DFT results

1. Ba2In3Ge2 [C2/m]: r2SCAN meta-GGA resistivity times mean free path along worst axis 33.4 ×10⁻¹⁶ Ω m²
2. TiTa2Rh9 [P4/mmm]: r2SCAN meta-GGA resistivity times mean free path along worst axis 11.6 ×10⁻¹⁶ Ω m²
3. Sc4Zn3Si [R-3m, #166]: r2SCAN meta-GGA resistivity times mean free path along worst axis 20.0 ×10⁻¹⁶ Ω m²
4. Hf3Ir2AuAl3 [P-62m, #189]: r2SCAN meta-GGA resistivity times mean free path along worst axis 658 ×10⁻¹⁶ Ω m²
5. Ba6MgAl [I4/mmm, #139]: r2SCAN meta-GGA resistivity times mean free path along worst axis 261 ×10⁻¹⁶ Ω m²
6. AgZnAl [P3m1, #156]: r2SCAN meta-GGA resistivity times mean free path along worst axis 15.9 ×10⁻¹⁶ Ω m²
7. La6GeAs5 [C2/m, #12]: r²SCAN+rVV10 resistivity times mean free path along worst axis 32.2 ×10⁻¹⁶ Ω m²
8. TiVW [Imma, #74]: r2SCAN meta-GGA resistivity times mean free path along worst axis 10.1 ×10⁻¹⁶ Ω m²
9. Hf4C3As [P63/mmc, #194]: r2SCAN meta-GGA resistivity times mean free path along worst axis 91.8 ×10⁻¹⁶ Ω m²
10. Mg4PdAg2Au [R-3m, #166]: r2SCAN meta-GGA resistivity times mean free path along worst axis 13.7 ×10⁻¹⁶ Ω m²
11. RuRh6Pt5 [Immm]: r2SCAN meta-GGA resistivity times mean free path along worst axis 5.92 ×10⁻¹⁶ Ω m²
12. BaLaAl2Ge [Cmcm, #63]: r2SCAN meta-GGA resistivity times mean free path along worst axis 662 ×10⁻¹⁶ Ω m²